compound & symmetry & system & theory & remark & result \\
\hline
HfSnO4 & I-4m2 & - & r2SCAN meta-GGA & - & heat capacity per unit mass at constant volume and 298 K 0.312 J g⁻¹ K⁻¹ \\
BaBiAlO4 & P2_1/m & - & r2SCAN meta-GGA & - & Frohlich constant for electrons 3.87; polaron binding energy for electrons 174 meV; effective LO phonon energy ħω_LO 42 meV \\
Ag3SbSe2S2 & C2 & - & r²SCAN+rVV10 and r²SCAN & signs depend on the cell's orientation & piezoelectric strain coefficient d34 1.8 pC/N; piezoelectric strain coefficient d36 -7.8 pC/N \\
NaBaPdH3 & P6_3/mmc & - & HSE06 hybrid DFT & - & high-frequency dielectric constant ε_∞ 5.16; refractive index n 2.27; optical birefringence 0.172; reflectance in the transparent region below the gap 0.151; electronic contribution to the polarizability 13.4 Å³ per formula unit \\
K2VBr2F4 & Fmmm & - & r²SCAN+U & - & RMS atomic displacement (Br, a axis, 298 K) 0.122 Å; rms vibrational amplitude of Br in the b direction at 298 K 0.183 Å; root-mean-square displacement of bromine along the c axis at 298 K 0.183 Å; RMS atomic displacement (F, a axis, 298 K) 0.152 Å; rms vibrational amplitude of F in the b direction at 298 K 0.218 Å; root-mean-square displacement of fluorine along the c axis at 298 K 0.216 Å \\
Ag3NbSe4 & P-43m & - & r²SCAN+rVV10 and r²SCAN & - & wavenumber ν̃ of the most intense IR line 281 cm⁻¹; integrated intensity of the strongest infrared absorption band 227 km/mol; total IR intensity 257 km/mol; largest ω_LO among the polar modes 286 cm⁻¹ \\
Ni2PdF6 & P4_2/mnm & - & r²SCAN+U & - & root-mean-square displacement of Ni along one axis at 0 K 0.040 Å; root-mean-square displacement of Pd along one axis at 0 K 0.035 Å; root-mean-square displacement of F along one axis at 0 K 0.062 Å \\
CuAu-type copper indium selenide & - & electrons & r²SCAN + SOC & The undoped crystal's own electrons and holes change the coefficient by 10 μV/K or more up to 10¹⁸ per cm³ at 300 K, up to 10¹⁹ at 600 K and up to 10¹⁹ at 900 K, and the second set's often at heavier doping and lower temperature too. Those values hang on the gap, and on giving electrons and holes the same relaxation time. r2SCAN usually makes a gap too narrow & S (900 K, doping 1e+18 cm⁻³) -59 μV K⁻¹; S (900 K, doping 1e+19 cm⁻³) -83 μV K⁻¹ \\
Ti2GeSi3 & Pmmn & at 300 K & r2SCAN meta-GGA & - & median speed of heat-carrying phonons along the highest-κ direction 2.5 km/s; median heat-carrier lifetime in the most thermally conductive direction 7.5 ps \\
cubanite (CuFe2S3) & - & - & r²SCAN and HSE06 & - & wavenumber ν̃ of the most intense IR line 357 cm⁻¹; integrated intensity of the strongest infrared absorption band 324 km/mol; total IR intensity 1513 km/mol; largest ω_LO among the polar modes 407 cm⁻¹ \\
Ni7Ge & Fm-3m & - & DFT (PBEsol) & - & spin-resolved e-ph coupling parameter λ (minority spin) 0.34; transport e-ph coupling strength of minority-spin electrons 0.37 \\
Sr3Mn2O6 & I4/mmm & - & r²SCAN+U & - & root-mean-square displacement of Sr along one axis at 0 K 0.038 Å; root-mean-square displacement of Mn along one axis at 0 K 0.036 Å; root-mean-square displacement of O along one axis at 0 K 0.059 Å \\